DFT results

GeSi2O6 [C222], +3.6% biaxial strain in the (100) plane; PET-OMat-S+D3(BJ) (machine-learned potential); energy relative to the unstrained cell 19.54 meV/atom; mean in-plane stress, positive in tension 5.871 GPa
tetragonal YOCl [P4/nmm], +4.5% biaxial strain in the (110) plane; PET-OMat-S+D3(BJ) (machine-learned potential); energy relative to the unstrained cell 30.54 meV/atom; mean in-plane stress, positive in tension 5.831 GPa
CdSb [Pbca], -3% biaxial strain in the (010) plane; r2SCAN+rVV10 (remark: doubtful); energy relative to the unstrained cell 13.44 meV/atom
W3MoS4Se4 [P3m1], -3% biaxial strain in the (0001) plane; GFN1-xTB (tight binding); energy relative to the unstrained cell 22.09 meV/atom; mean in-plane stress, positive in tension -6.958 GPa
SrTiNi2Bi2 [R3m], +1.6% biaxial strain in the (0001) plane; PBEsol; energy relative to the unstrained cell 4.452 meV/atom; mean in-plane stress, positive in tension 2.195 GPa
Sn3MgO4 [Amm2], -0.8% biaxial strain in the (001) plane; PBE+D3(BJ); energy relative to the unstrained cell 1.252 meV/atom; mean in-plane stress, positive in tension -1.292 GPa
Ag2LiCl2Br [P3m1], +3% biaxial strain in the (0001) plane, other dimensions held; PBE; energy relative to the unstrained cell 8.288 meV/atom; mean in-plane stress, positive in tension 1.847 GPa
K2S2O4ClF [Pm], -3% uniaxial strain along [100], other dimensions held; LDA; energy relative to the unstrained cell 3.655 meV/atom; uniaxial stress, positive in tension -2.425 GPa
Li2TaNbO6 [Amm2], +4.5% biaxial strain in the (100) plane, other dimensions held; PET-OMAD-S (machine-learned potential); energy relative to the unstrained cell 20.91 meV/atom; mean in-plane stress, positive in tension 4.781 GPa
Ga3Al3AsP5 [P1], +3% shear strain between [100] and [001]; PBE; energy relative to the unstrained cell 3.577 meV/atom; shear stress 1.804 GPa
strontium zirconium titanium oxide (Sr3ZrTi2O9) [P4/mmm], +2.4% biaxial strain in the (001) plane, other dimensions held; PBE; energy relative to the unstrained cell 16.88 meV/atom; mean in-plane stress, positive in tension 8.251 GPa
SnGeTe2 [P4/mmm], +3% biaxial strain in the (001) plane; AM05; energy relative to the unstrained cell 21.17 meV/atom; mean in-plane stress, positive in tension 3.616 GPa
WGeSi [Cm], +1% uniaxial strain along [010]; SevenNet-0 (machine-learned potential); energy relative to the unstrained cell 0.804 meV/atom; uniaxial stress, positive in tension 1.768 GPa
La2Ru6SiGe3 [P-6m2], -3.6% biaxial strain in the (0001) plane, other dimensions held; PBEsol (remark: doubtful); energy relative to the unstrained cell 59.02 meV/atom
Pd3Au3Sn2 [Pmm2], -0.8% biaxial strain in the (001) plane; PET-OMat-S (machine-learned potential); energy relative to the unstrained cell 0.665 meV/atom; mean in-plane stress, positive in tension -0.749 GPa
barium strontium zirconium oxide (BaSrZr2O6) [Amm2], +1.5% uniaxial strain along [010]; MACE-MPA-0 (machine-learned potential); energy relative to the unstrained cell 2.095 meV/atom; uniaxial stress, positive in tension 2.954 GPa
scandium indium nitride (ScInN2) [R-3m], +1.5% uniaxial strain along [0001]; PET-MAD-S 1.6 (machine-learned potential); energy relative to the unstrained cell 2.782 meV/atom; uniaxial stress, positive in tension 5.030 GPa
Sr2PbSnO6 [C2/m], +1.5% biaxial strain in the (001) plane; CHGNet 0.3.0+D3(BJ) (machine-learned potential); energy relative to the unstrained cell 2.999 meV/atom; mean in-plane stress, positive in tension 2.216 GPa
strontium hafnium titanium oxide (Sr2HfTiO6) [Fm-3m], +2.4% biaxial strain in the (111) plane, other dimensions held; MACE-MPA-0 (machine-learned potential); energy relative to the unstrained cell 17.84 meV/atom; mean in-plane stress, positive in tension 8.595 GPa
tin silicide (SnSi2) [I-4m2], -1.6% biaxial strain in the (110) plane; r2SCAN; energy relative to the unstrained cell 5.346 meV/atom; mean in-plane stress, positive in tension -2.209 GPa
lead zirconium tin oxide (Pb2ZrSnO6) [P4mm], -2.25% biaxial strain in the (100) plane; PET-OMat-S (machine-learned potential); energy relative to the unstrained cell 12.33 meV/atom; mean in-plane stress, positive in tension -6.383 GPa
B2NP [Cm], +1.2% uniaxial strain along [001]; GFN1-xTB (tight binding); energy relative to the unstrained cell 1.716 meV/atom; uniaxial stress, positive in tension 4.704 GPa
TiF2Br2 [Cmmm], +1.6% biaxial strain in the (010) plane; PBE+D3(BJ); energy relative to the unstrained cell 5.036 meV/atom; mean in-plane stress, positive in tension 2.169 GPa
chalcopyrite ZnGeAs2, +1% uniaxial strain along [001]; PET-OMat-S (machine-learned potential); energy relative to the unstrained cell 0.505 meV/atom; uniaxial stress, positive in tension 0.689 GPa
HfTaSe4, sheet, +2% uniaxial strain in its plane, at right angles to a shortest lattice vector, other dimensions held; PET-OMat-S (machine-learned potential); energy relative to the unstrained cell 3.355 meV/atom; uniaxial stress, positive in tension 1.372 N/m
Ti2CoCu intermetallic [P4/mmm], -1% biaxial strain in the (100) plane; EAM (force field); energy relative to the unstrained cell 0.286 meV/atom; mean in-plane stress, positive in tension -0.275 GPa
scandium tantalum niobium oxide (Sc2TaNbO8) [P2], +6.75% shear strain between [010] and [100]; PET-OMat-S (machine-learned potential); energy relative to the unstrained cell 10.43 meV/atom; shear stress 4.160 GPa
AgCu2Ga intermetallic [P4/mmm], +2% biaxial strain in the (001) plane; r2SCAN (remark: doubtful); energy relative to the unstrained cell 2.185 meV/atom
Al2PAs [P3m1], +1.5% uniaxial strain along [11-20]; GFN1-xTB (tight binding); energy relative to the unstrained cell 1.302 meV/atom; uniaxial stress, positive in tension 1.273 GPa
rock-salt LaN [Fm-3m], +3% biaxial strain in the (001) plane; PBE+D3(BJ); energy relative to the unstrained cell 23.52 meV/atom; mean in-plane stress, positive in tension 6.382 GPa
Pd3AuSn2 [P-3m1], +1% uniaxial strain along [1-100]; PET-OMat-S (machine-learned potential); energy relative to the unstrained cell 0.303 meV/atom; uniaxial stress, positive in tension 0.550 GPa
zirconium nickel zinc germanide (Zr2NiZnGe2) [Immm], -2.4% biaxial strain in the (010) plane; PET-MAD-S 1.6 (machine-learned potential); energy relative to the unstrained cell 15.40 meV/atom; mean in-plane stress, positive in tension -6.476 GPa